First-principles data

We ran DFT-PBEsol on a hcp Li(0001) slab (20.0 Å thick) and found that its density of states within about 0.2 eV of the Fermi level is 0.505 states/eV per atom.
We ran DFT-PBE on VNbC2 [R-3m] and found that its density of states within about 0.2 eV of the Fermi level is 0.442 states/eV per atom and its mean Fermi velocity is 4.761 10⁵ m/s.
When the (10-10) surface of HfZr [R-3m] (4.5 Å film) is calculated with DFT-PBE, the density of states within about 0.2 eV of the Fermi level is 1.757 states/eV per atom.
We ran PBE+D3 on a cubic AuLi2Sn(110) slab [F-43m] (6.8 Å thick) and found that its density of states within about 0.2 eV of the Fermi level is 0.415 states/eV per atom.
When a (111) slab of AlCu3 (~8 Å thick, outermost Al replaced by Sb) is calculated with DFT-PBE (remark: doubtful), the density of states within about 0.2 eV of the Fermi level is 0.296 states/eV per atom.
We ran DFT (LDA) on a cubic PRu2(111) slab [Fm-3m] (9.5 Å thick) and found that its density of states within about 0.2 eV of the Fermi level is 1.370 states/eV per atom.
We ran DFT-r2SCAN on a sheet of ZrVSe2Te2 [Pm] (1 layer) and found that its density of states within about 0.2 eV of the Fermi level is 0.353 states/eV per atom, its spin polarisation near the Fermi level is 51.48 % and its largest spin moment on one atom is 1.674 μB.
When a trigonal CN2Ti3(10-10) slab [P-3m1] (5.2 Å thick) is calculated with DFT-PBEsol, the density of states within about 0.2 eV of the Fermi level is 0.498 states/eV per atom.
We ran DFT-PBE on orthorhombic ordered Ga0.8Al0.2Bi [Imm2] (remark: doubtful) and found that its density of states within about 0.2 eV of the Fermi level is 0.066 states/eV per atom.
When the (100) surface of Pd3Ag [I4/mmm] (7.8 Å film) is calculated with DFT-PBEsol (remark: doubtful), the density of states within about 0.2 eV of the Fermi level is 1.247 states/eV per atom.
We ran BLYP on the (110) surface of Fe4Co [I4/m] (4.5 Å film) and found that its density of states within about 0.2 eV of the Fermi level is 1.169 states/eV per atom, its spin polarisation near the Fermi level is -66.94 % and its largest spin moment on one atom is 3.006 μB.
We ran DFT-PBEsol on an orthorhombic GeNiPtSi(010) slab [Pmc21] (17.7 Å thick) and found that its density of states within about 0.2 eV of the Fermi level is 0.405 states/eV per atom.
When a hexagonal NZr(11-20) slab [P63/mmc] (11.1 Å thick) is calculated with WC, the density of states within about 0.2 eV of the Fermi level is 0.561 states/eV per atom.
When an orthorhombic AlCuNi2(110) slab [Pmm2] (6.2 Å thick) is calculated with DFT-r2SCAN, the density of states within about 0.2 eV of the Fermi level is 0.720 states/eV per atom.
When beta-Co is calculated with DFT-PBE (remark: doubtful), the density of states within about 0.2 eV of the Fermi level is 2.269 states/eV per atom and the mean Fermi velocity is 3.027 10⁵ m/s.
When a monoclinic CoGeIrSi(100) slab [P21] (13.9 Å thick) is calculated with revPBE, the density of states within about 0.2 eV of the Fermi level is 0.696 states/eV per atom.
When cubic Fe [Fm-3m] is calculated with DFT-r2SCAN (remark: doubtful), the density of states within about 0.2 eV of the Fermi level is 1.566 states/eV per atom and the mean Fermi velocity is 3.830 10⁵ m/s.
When a rock salt InN(001) slab [Fm-3m] (11.6 Å thick) is calculated with DFT-r2SCAN (remark: doubtful), the density of states within about 0.2 eV of the Fermi level is 0.024 states/eV per atom.
When the (100) surface of VWN2 [Imm2] (7.0 Å film) is calculated with vdW-DF-C09, the density of states within about 0.2 eV of the Fermi level is 0.537 states/eV per atom.
We ran DFT-r2SCAN on a hexagonal close-packed Ru(0001) slab (8.5 Å thick) and found that its density of states within about 0.2 eV of the Fermi level is 1.164 states/eV per atom.
We ran DFT-r2SCAN on a tetragonal CN2Nb2V(110) slab [I4/mmm] (8.6 Å thick) and found that its density of states within about 0.2 eV of the Fermi level is 0.490 states/eV per atom.
We ran DFT-r2SCAN on rutile VO2 [P42/mnm] and found that its density of states within about 0.2 eV of the Fermi level is 0.436 states/eV per atom, its spin polarisation near the Fermi level is 100 % and its largest spin moment on one atom is 1.107 μB.
When the (10-10) surface of Ba2TiNbS6 [P-3m1] (17.3 Å film) is calculated with DFT (LDA), the density of states within about 0.2 eV of the Fermi level is 0.109 states/eV per atom.
When the (100) surface of Pd4S [P-421c] (7.6 Å film) is calculated with DFT-PBE, the density of states within about 0.2 eV of the Fermi level is 0.670 states/eV per atom.